First-principles data

compound  symmetry  system  method  remark  γ$_{surf}$ [J/m2]
Pb$_2$HgS$_3$  #12  (100) surface, film thickness 18.0 Å  r2SCAN+SOC  -  0.34
SrCu3Ge2  C2/m  (110) surface, 3.9 Å film  WC  doubtful: it includes the strain energy of another functional's geometry  1.34